Calculated properties

SrTiF₆ (strontium hexafluorotitanate) (R3̄m), -2.25% biaxial strain parallel to (0001), zero out-of-plane strain by PBEsol -> static relative permittivity 16.0
TiMo₃ (Fm3̄m) by PBEsol+SOC -> formation energy from the elements -0.12 eV/atom
SrCaNCl (P6₃mc) by PBEsol -> elastic modulus C33 109.8 GPa, elastic modulus C44 28.87 GPa, Poisson's ratio (Voigt–Reuss–Hill average) 0.251, longitudinal sound velocity vl (polycrystalline) 5.373 km/s, polycrystalline transverse sound velocity 3.098 km/s, θD^el 374.8 K
HfAg2Zn (Fm-3m) by r²SCAN -> resistivity ρ at 300 K 26.6 μΩ cm
Li₂BaSrAs₂ (P3̄m1) by PBEsol on HSE06 bands + spin-orbit coupling -> isotropically averaged electron mobility μe at 300 K 33.97 cm²/Vs, μe,ab (300 K) 44.47 cm²/Vs, μe along c at 300 K 12.97 cm²/Vs, directionally averaged hole mobility at 300 K 79.68 cm²/Vs, basal-plane hole mobility at 300 K 72.05 cm²/Vs, mobility of holes in the c direction at 300 K 94.92 cm²/Vs
Ac4N2Te3 (C2/m) by r²SCAN -> lowest q = 0 optical phonon frequency ν_opt (minus sign if imaginary) 48.05 cm⁻¹, average electronic part of the relative permittivity 7.082, directionally averaged long-wavelength refractive index 2.661
ScTi₂B₄ (Immm) by r²SCAN -> resistivity ρ at 300 K 15.8 μΩ cm
CdZn3Se3Te (P3m1) by r²SCAN -> unit-cell edge length a 4.137 Å, length of lattice vector c 13.81 Å, ρ_calc 5.460 g cm⁻³, avg. NN distance rNN 2.514 Å, shortest Cd nearest-neighbour distance 2.628 Å, longest Cd–X distance (X = first-shell neighbor) 2.741 Å
KLiMg3O4 (Cm) by PBEsol -> mean atomic volume 12.3 Å3/atom
Li₂Mg₂TlGaO₆ (C2) by r²SCAN -> formation energy from the elements -2.08 eV/atom
Ti4Bi2Sb5As (Amm2), -2.4% biaxial strain in the (010) plane by HSEsol -> mean atomic volume 20.0 Å3/atom
HfTi₂N₂ (Immm) by PBEsol -> mean atomic volume 12.1 Å3/atom
AuAlS₂ (R3̄m) by PBEsol -> mean atomic volume 19.1 Å3/atom
B₂NP (P4̄m2) by PBEsol -> polycrystalline transverse sound velocity 8.067 km/s, θD^el 1292 K
Ba₂LaTaO₆ (R3̄), under biaxial strain of -1% in the (0001) plane by vdW-DF2 -> theoretical lowest direct bandgap 3.717 eV
Pb₅SSe₂Te₂ (R3m) by PBEsol (remark: without LO-TO splitting) -> ω_max(Γ) 193 cm⁻¹